Q: What does r2SCAN give for intermetallic NbNi2Pt2 (#15)?
A: The volume is 13.8 Å³ per atom.

Task: estimate the r2SCAN result for intermetallic CaAu2GaAl (#129).
Answer: volume 20.2 Å³ per atom

Q: What does r2SCAN give for intermetallic Ca5YAg6 (#65)?
A: The volume is 24.7 Å³ per atom.

Task: estimate the r2SCAN result for Zr3CSb (#63).
Answer: volume 18.8 Å³ per atom

Q: What does r2SCAN give for intermetallic La6NiIr2 (#14)?
A: The volume is 30.3 Å³ per atom.

Q: What does r2SCAN give for BaCaAuN (barium calcium gold nitride) (#63)?
A: The volume is 23.7 Å³ per atom.

Q: What does r2SCAN+rVV10 give for Ba2LaAlS5 (barium lanthanum aluminum sulfide) (#36)?
A: The volume is 27.2 Å³ per atom.

Q: What does r2SCAN give for YB (yttrium boride) (#62)?
A: The volume is 18.3 Å³ per atom.

Task: estimate the r2SCAN+rVV10 result for KCmSiSe4 (#4).
Answer: volume 27.9 Å³ per atom

Task: estimate the r2SCAN+rVV10 result for C9H15NO3 (#4).
Answer: volume 8.2 Å³ per atom

Q: What does r2SCAN give for K3Ba3IrO8 (R-3m)?
A: The volume is 20.0 Å³ per atom.

Task: estimate the r2SCAN result for intermetallic LaFeGa (#12).
Answer: volume 21.6 Å³ per atom

Task: estimate the r2SCAN result for NaCuS2 (sodium copper sulfide) (#58).
Answer: volume 19.7 Å³ per atom

Q: What does r2SCAN give for NbSnSb (Fddd)?
A: The volume is 22.2 Å³ per atom.

Q: What does r2SCAN give for intermetallic Mg3IrPd2Sn3 (#189)?
A: The volume is 18.4 Å³ per atom.

Q: What does r2SCAN give for AuInSn (P-1)?
A: The volume is 23.8 Å³ per atom.